hydroxylated bixbyite In<sub>2</sub>O<sub>3</sub> (111) slab, 3.4 bridging OH per nm², 3.4 OH per nm² replaced by Br, lateral cell area of 1.78 nm² by r2SCAN+rVV10 -> initial mean Bader charge of surface In later bonded to 1 added Br 1.95 e, mean Bader charge of surface In bonded to 1 added Br, after modification 1.90 e, starting mean length of the surviving In–O back bonds at surface In to which 1 added Br will be bonded 2.200 Å, average backbond length to O after the modification for surface In bound to 1 of the added Br (intact backbonds only) 2.187 Å
rearranged form of bare C54-TiSi2(001), after adsorbing 11.5 H per nm², lateral cell area of 1.57 nm² by r2SCAN+rVV10 (remark: a rebuilt layer, which a real surface needn't reach) -> initial mean Bader charge of surface Ti later bonded to 2 added H 1.23 e, mean Bader charge of surface Ti bonded to 2 added H, after modification 1.30 e, pre-modification mean length of intact back-bonds to Si and Ti at surface Ti sites that receive 2 added H 2.644 Å, bond distance averaged over the intact back bonds from surface Ti carrying 2 added H to its Si and Ti neighbors, after modification 2.708 Å
initially bare Ag(111), after adsorbing 13.9 Cl per nm², 0.86 nm² cell by r2SCAN+rVV10 (remark: a rebuilt layer, which a real surface needn't reach) -> mean Bader charge before the modification, lifted surface Ag bonded to 4 Cl of the added atoms -0.02 e, mean Bader charge after the modification, lifted surface Ag bonded to 4 Cl of the added atoms 0.57 e, bond length d<sub>avg</sub> before modification (unbroken backbonds to Ag neighbors, lifted surface Ag coordinated to 4 added Cl) 2.883 Å, Ag–Ag distance following modification, averaged over the intact back bonds of a lifted surface Ag carrying 4 added Cl 3.124 Å
initially bare α-Al<sub>2</sub>O<sub>3</sub>(0001) slab carrying 5.1 adsorbed HBr per nm², lateral cell area of 1.37 nm² by r2SCAN+rVV10 -> initial mean Bader charge of surface Al later bonded to 1 added Br 2.55 e, mean Bader charge of surface Al bonded to 1 added Br, after modification 2.54 e, starting mean length of the surviving Al–O back bonds at surface Al to which 1 added Br will be bonded 1.687 Å, average backbond length to O after the modification for surface Al bound to 1 of the added Br (intact backbonds only) 1.785 Å
initially bare GaN(10-10), after replacing 1.0 N per nm² by 3 Cl each, lateral cell area of 0.99 nm² by r2SCAN+rVV10 -> initial mean Bader charge of surface Ga later bonded to 1 added Cl 1.62 e, mean Bader charge of surface Ga bonded to 1 added Cl, after modification 1.67 e, starting mean length of the surviving Ga–N back bonds at surface Ga to which 1 added Cl will be bonded 1.918 Å, average backbond length to N after the modification for surface Ga bound to 1 of the added Cl (intact backbonds only) 1.939 Å
initially bare MgO(100), after replacing 2.8 O per nm² by 2 F each, lateral cell area of 1.41 nm² by r2SCAN+rVV10 (remark: a rebuilt layer, which a real surface needn't reach) -> mean Bader charge before the modification, lifted surface Mg bonded to 4 F of the added atoms 1.74 e, mean Bader charge after the modification, lifted surface Mg bonded to 4 F of the added atoms 1.80 e
initially unpassivated aluminum (111) surface with oxygen adsorbed to an areal density of 4.8 atoms/nm², lateral cell area of 0.83 nm² by r2SCAN+rVV10 -> initial mean Bader charge of surface Al later bonded to 1 added O 0.01 e, mean Bader charge of surface Al bonded to 1 added O, after modification 0.64 e, mean d(Al–Al) of intact back bonds, pre-modification, surface Al receiving 1 added O 2.833 Å, mean bond distance from surface Al carrying 1 added O to its back-bonded Al neighbours, intact bonds, after modification 2.828 Å
initially bare monoclinic HfO2(-111), after replacing 6.9 O per nm² by 2 F each, 1.31 nm² cell by r2SCAN+rVV10 -> initial mean Bader charge of surface Hf later bonded to 2 added F 2.69 e, mean Bader charge of surface Hf bonded to 2 added F, after modification 2.76 e, starting mean length of the surviving Hf–O back bonds at surface Hf to which 2 added F will be bonded 2.139 Å, average backbond length to O after the modification for surface Hf bound to 2 of the added F (intact backbonds only) 2.129 Å
initially unpassivated nickel (100) surface with hydrogen adsorbed to an areal density of 16.7 atoms/nm², lateral cell area of 0.96 nm² by r2SCAN+rVV10 -> initial mean Bader charge of surface Ni later bonded to 4 added H -0.01 e, mean Bader charge of surface Ni bonded to 4 added H, after modification 0.18 e, mean d(Ni–Ni) of intact back bonds, pre-modification, surface Ni receiving 4 added H 2.428 Å, mean bond distance from surface Ni carrying 4 added H to its back-bonded Ni neighbours, intact bonds, after modification 2.466 Å
initially unpassivated platinum (111) surface with hydrogen adsorbed to an areal density of 3.7 atoms/nm², lateral cell area of 0.80 nm² by r2SCAN+rVV10 (remark: r2SCAN+rVV10's magnetism here may be an artefact) -> initial mean Bader charge of surface Pt later bonded to 1 added H -0.06 e, mean Bader charge of surface Pt bonded to 1 added H, after modification -0.02 e, mean d(Pt–Pt) of intact back bonds, pre-modification, surface Pt receiving 1 added H 2.782 Å, mean bond distance from surface Pt carrying 1 added H to its back-bonded Pt neighbours, intact bonds, after modification 2.804 Å
(10-10) face of beta-Si<sub>3</sub>N<sub>4</sub>, initially unpassivated, after 3.0 N per square nanometer are each substituted with 3 Cl, lateral cell area of 1.32 nm² by r2SCAN+rVV10 (remark: a rebuilt layer, which a real surface needn't reach; this coverage is unstable against its neighbours, or a lower structure was missed) -> initial mean Bader charge of surface Si later bonded to 1 added Cl 3.12 e, mean Bader charge of surface Si bonded to 1 added Cl, after modification 3.15 e, starting mean length of the surviving Si–N back bonds at surface Si to which 1 added Cl will be bonded 1.645 Å, average backbond length to N after the modification for surface Si bound to 1 of the added Cl (intact backbonds only) 1.761 Å
clean p(2×2)-reconstructed Si(100) surface with asymmetric (buckled) dimers after uptake of 13.5 H atoms/nm², lateral cell area of 1.18 nm² by r2SCAN+rVV10 (remark: a rebuilt layer, which a real surface needn't reach) -> mean Bader charge before the modification, lifted surface Si bonded to 3 H of the added atoms -0.35 e, mean Bader charge after the modification, lifted surface Si bonded to 3 H of the added atoms 2.10 e, bond length d<sub>avg</sub> before modification (unbroken backbonds to Si neighbors, lifted surface Si coordinated to 3 added H) 2.338 Å, Si–Si distance following modification, averaged over the intact back bonds of a lifted surface Si carrying 3 added H 2.352 Å